Crystal & Space group & Case & Theory & Remark & Highest zone-center phonon [cm⁻¹] \\
\hline
Bi₂Te₂SeS & P1̄, no. 2 & lattice fixed to that of Sb₂Te₂SeS & DFT (PBEsol) & without LO-TO splitting & 257 \\
AuCuIn₂O₄ & P6̄m2, no. 187 & 4 GPa & HISS & without LO-TO splitting & 764 \\
HfPt₃S₈ & P3̄m1, no. 164 & +3% biaxial (0001) strain at constant perpendicular cell length & r²SCAN+D3(BJ) & without LO-TO splitting & 333 \\
YAsTe & P4/nmm, no. 129 & lattice fixed to that of ScAsTe & DFT (PBEsol) & without LO-TO splitting & 243 \\
SnSi3 & Imm2 & -1.6% uniaxial strain along [001] & hybrid DFT (HSE06) & without LO-TO splitting & 482 \\
LuScS₂BrCl & Pmm2, no. 25 & - & rVV10 & without LO-TO splitting & 326 \\
Ca₂ZnTe₂S & Immm, no. 71 & - & BEEF-vdW & without LO-TO splitting & 245 \\
CoPdNi₄ & P3m1, no. 156 & uniaxially strained by +1.2% along [112̄0] & PET-OMat-S (machine-learned potential) & without LO-TO splitting & 287 \\
TaVGe2Si2 & C2/m & - & MACE-MPA-0 (machine-learned potential) & without LO-TO splitting & 303 \\
CaBeF₄ & I4₁/a, no. 88 & - & SevenNet-0 (machine-learned potential) & without LO-TO splitting & 744 \\
GaAl₂BN₄ & Pm, no. 6 & - & PET-OMAD-S (machine-learned potential) & without LO-TO splitting & 887 \\
Hf3PtSe8 & P-3m1 & +0.8% biaxial strain in the (0001) plane & HSE06+D3(BJ) & without LO-TO splitting & 248 \\
HfMnCuRh & F-43m & - & DFT (PBEsol) & without LO-TO splitting & 193 \\
SiSeH₂ & Cm, no. 8 & - & r²SCAN+rVV10 & without LO-TO splitting & 4369 \\
NbPt6Ga & P4/mmm & - & DFT (PBEsol) & without LO-TO splitting & 217 \\
TiAlC₂ & P4/mmm, no. 123 & - & hybrid DFT (HSE06) & without LO-TO splitting & 611 \\
ZnGa₇ & Fm3̄m, no. 225 & - & DFT (r2SCAN) & without LO-TO splitting & 167 \\
K2CrO2 & P-3m1 & - & DFT (r2SCAN) & without LO-TO splitting & 565 \\
PbRuTeO6 & P312 & - & SOGGA & without LO-TO splitting & 635 \\
Sc₂RuPt & P4/mmm, no. 123 & +1% equibiaxial strain in (100) & hybrid DFT (HSE06) & without LO-TO splitting & 341 \\
Ti₃Pt₄ & I4/mmm, no. 139 & - & hybrid DFT (HSE06) & without LO-TO splitting & 283 \\
LaV2Si2C & P4/mmm & - & PET-OMAD-S (machine-learned potential) & without LO-TO splitting & 607 \\
Mg7Sn & Fm-3m & - & SOGGA & without LO-TO splitting & 258 \\
Ba₂YTaO₆ & C2/m, no. 12 & - & DFT (PBEsol) & without LO-TO splitting & 802 \\